Calculated properties

Calculations on LiCuO2 (P21/c) with r²SCAN yield a magnetic moment of 0.0 μB per atom. With r2SCAN+rVV10, we obtain for V2MgN4 (P-3m1) a magnetic moment of 0.0 μB per atom. Calculations on Ag3RbTe2 (P-1) with r2SCAN+rVV10 yield a magnetic moment of 0.0 μB per atom. Calculations on ordered RbAcSe0.5S1.5 (Pm) with r2SCAN+rVV10 yield a magnetic moment of 0.0 μB per atom. With r2SCAN+U, we obtain for WCoTlKO6 (Imm2) a magnetic moment of 0.0 μB per atom. Calculations on VCrAlO4 (Imma) with r2SCAN+U yield a magnetic moment of 0.0 μB per atom. With PBE, we obtain for Ga2PtRhY2 (Pmn21) a magnetic moment of 0.0 μB per atom. With r²SCAN, we obtain for Ni3ZnMg2O6 (P2/m) a magnetic moment of 0.0 μB per atom. Calculations on LiAgO2 (P21/m) with r2SCAN+rVV10 yield a magnetic moment of 0.0 μB per atom. Calculations on KSc(CO3)2 (R-3) with HSE06 yield a magnetic moment of 0.0 μB per atom. With r2SCAN+rVV10, we obtain for Pb10Pd2Cs3 (Amm2) a magnetic moment of 0.0 μB per atom. With r2SCAN+rVV10, we obtain for BeNaAsO4 (R-3m) a magnetic moment of 0.0 μB per atom. With r²SCAN, we obtain for Mn2Ni3Bi2O12 (R3) a magnetic moment of 0.4 μB per atom. With HSE06, we obtain for PdRb2Po2 (Immm) a magnetic moment of 0.0 μB per atom. With PBE, we obtain for InBaLiP2 (C2/c) a magnetic moment of 0.0 μB per atom. With r²SCAN, we obtain for RbFeTi2O6 (Cmcm) a magnetic moment of 0.0 μB per atom.